Q: What does scalar-relativistic r²SCAN give for a two-atom system of uncharged Si and Cs in free space (lowest electronic state found, spin-unrestricted)?
A: The 2M_S at R = 0.25 Å is 3, the 2M_S at R = 0.3 Å is 3, the 2M_S at R = 0.35 Å is 3, the 2M_S at R = 0.4 Å is 1, the 2M_S at R = 0.45 Å is 1 and the 2M_S at R = 0.5 Å is 3.

Task: estimate the scalar-relativistic r²SCAN result for a two-atom system of uncharged Se and Cs in free space (lowest electronic state found, spin-unrestricted).
Answer: 2M_S at R = 1.3 Å 1, 2M_S at R = 1.4 Å 1, 2M_S at R = 1.5 Å 1, 2M_S at R = 1.6 Å 1, 2M_S at R = 1.8 Å 1 and 2M_S at R = 2 Å 1

Q: What does scalar-relativistic r²SCAN give for a two-atom system of uncharged Y and Sn in free space (lowest electronic state found, spin-unrestricted) (remark: spin-contaminated, so the true ground state's may differ)?
A: The 2M_S at R = 2.4 Å is 1 and the 2M_S at R = 2.6 Å is 1.

Q: What does scalar-relativistic r²SCAN give for a free neutral Ni atom (lowest spin-unrestricted state found)?
A: The net number of unpaired spins is 2.

Q: What does scalar-relativistic r²SCAN give for a two-atom system of uncharged Mg and Xe in free space (lowest electronic state found, spin-unrestricted)?
A: The 2M_S at R = 1.2 Å is 0.00, the 2M_S at R = 1.3 Å is 0.00, the 2M_S at R = 1.4 Å is 0.00, the 2M_S at R = 1.5 Å is 0.00, the 2M_S at R = 1.6 Å is 0.00 and the 2M_S at R = 1.8 Å is 0.00.

Q: What does scalar-relativistic Hartree-Fock give for a two-atom system of uncharged Na and W in free space (lowest electronic state found, spin-unrestricted) (remark: unlike r2SCAN's)?
A: The 2M_S at R = 1.1 Å is 5, the 2M_S at R = 1.2 Å is 5, the 2M_S at R = 1.3 Å is 5, the 2M_S at R = 1.4 Å is 5 and the 2M_S at R = 1.5 Å is 5.

Task: estimate the scalar-relativistic r²SCAN result for an isolated pair of neutral B and Kr atoms (lowest electronic state found, spin-unrestricted).
Answer: 2M_S at R = 0.9 Å 1, 2M_S at R = 1 Å 1, 2M_S at R = 1.1 Å 1, 2M_S at R = 1.2 Å 1, 2M_S at R = 1.3 Å 1 and 2M_S at R = 1.4 Å 1

Q: What does scalar-relativistic MP2 give for a two-atom system of uncharged Mg and Fe in free space (lowest electronic state found, spin-unrestricted) (remark: less sure, as one determinant describes the pair poorly; unlike r2SCAN's)?
A: The 2M_S at R = 1.2 Å is 0.00.

Q: What does scalar-relativistic r²SCAN give for a two-atom system of uncharged Mn and Co in free space (lowest electronic state found, spin-unrestricted)?
A: The 2M_S at R = 0.25 Å is 4, the 2M_S at R = 0.3 Å is 2, the 2M_S at R = 0.35 Å is 2, the 2M_S at R = 0.4 Å is 2, the 2M_S at R = 0.45 Å is 0.00 and the 2M_S at R = 0.5 Å is 0.00.

Task: estimate the scalar-relativistic Hartree-Fock result for a two-atom system of uncharged Si and Zn in free space (lowest electronic state found, spin-unrestricted) (remark: unlike r2SCAN's).
Answer: 2M_S at R = 0.2 Å 2 and 2M_S at R = 0.7 Å 2

Q: What does scalar-relativistic CCSD(T) give for a two-atom system of uncharged F and K in free space (lowest electronic state found, spin-unrestricted) (remark: unlike r2SCAN's)?
A: The 2M_S at R = 0.125 Å is 2, the 2M_S at R = 0.15 Å is 2, the 2M_S at R = 0.2 Å is 2, the 2M_S at R = 0.25 Å is 2, the 2M_S at R = 0.3 Å is 2 and the 2M_S at R = 0.35 Å is 2.

Q: What does scalar-relativistic PBE0 give for an isolated pair of neutral Ba and W atoms (lowest electronic state found, spin-unrestricted) (remark: unlike r2SCAN's)?
A: The 2M_S at R = 0.7 Å is 4, the 2M_S at R = 1.5 Å is 2, the 2M_S at R = 1.6 Å is 2, the 2M_S at R = 1.8 Å is 2 and the 2M_S at R = 2 Å is 2.